Computed values

transition-state theory on r2SCAN+rVV10 gives HfCl4 adsorbed on a full inhibitor layer of (dimethylamino)dimethyl(3,3,3-trifluoropropyl)silane (bound by SiMe2(C2H4CF3)(NMe2) → SiC6H13NF3* + CH3*; 1.3 per nm²), less one molecule per cell, on W(110) (clean surface) (1.48 nm² cell) (remark: not checked against measurements; with estimated vibrations) an Arrhenius activation energy Ea,des for desorption of the intact molecule, T = 250 °C of 2.91 eV, a log10(A_des / s⁻¹) for molecular desorption at 250 °C of 18.3, a log10 of the first-order rate constant for molecular desorption in s⁻¹ at 150 °C of -16.4, a log10 of the first-order rate constant for molecular desorption in s⁻¹ at 250 °C of -9.7 and a log10 of the first-order rate constant for molecular desorption in s⁻¹ at 350 °C of -5.2.
transition-state theory on r2SCAN+rVV10 predicts that methoxo(methyl)bis(methylcyclopentadienyl)hafnium adsorbed on a full inhibitor layer of ethanol (bound by EtOH + OH* → C2H5O* + H2O; 5.9 per nm²) on a-HfO2 with a surface OH coverage of 6.7 per nm² (1.19 nm² cell) (remark: not checked against measurements; one patch of a glass that a learned potential made; with estimated vibrations) has an Arrhenius activation energy Ea,des for desorption of the intact molecule, T = 250 °C of 0.73 eV, a log10(A_des / s⁻¹) for molecular desorption at 250 °C of 18.8, a log10 of the first-order rate constant for molecular desorption in s⁻¹ at 150 °C of 10.1, a log10 of the first-order rate constant for molecular desorption in s⁻¹ at 250 °C of 11.8 and a log10 of the first-order rate constant for molecular desorption in s⁻¹ at 350 °C of 12.9.
transition-state theory on optB88-vdW//r2SCAN+rVV10 predicts that (cyclopentadienyl)tris(dimethylamido)hafnium adsorbed on a full inhibitor layer of benzenethiol (bound by PhSH → C6H5S* + ½ H2; 1.9 per nm²) on Ru(0001) (clean surface) (1.57 nm² cell) (remark: not checked against measurements; with estimated vibrations) has an Arrhenius activation energy Ea,des for desorption of the intact molecule, T = 250 °C of 0.92 eV, a log10 of the first-order rate constant for molecular desorption in s⁻¹ at 150 °C of 8.2, a log10 of the first-order rate constant for molecular desorption in s⁻¹ at 250 °C of 10.3 and a log10 of the first-order rate constant for molecular desorption in s⁻¹ at 350 °C of 11.7.
transition-state theory on r2SCAN+rVV10 predicts that HfCl4 adsorbed on a full inhibitor layer of (dimethylamino)trimethylsilane (bound by SiMe3(NMe2) + H* → SiC3H9* + C2H7N; 2.5 per nm²), less one molecule per cell, on OH-terminated α-cristobalite SiO2(101) (single silanols, 4.9 OH/nm²) (1.63 nm² cell) (remark: not checked against measurements; with estimated vibrations) has an Arrhenius activation energy Ea,des for desorption of the intact molecule, T = 250 °C of 1.13 eV, a log10(A_des / s⁻¹) for molecular desorption at 250 °C of 18.1, a log10 of the first-order rate constant for molecular desorption in s⁻¹ at 150 °C of 4.6, a log10 of the first-order rate constant for molecular desorption in s⁻¹ at 250 °C of 7.2 and a log10 of the first-order rate constant for molecular desorption in s⁻¹ at 350 °C of 8.9.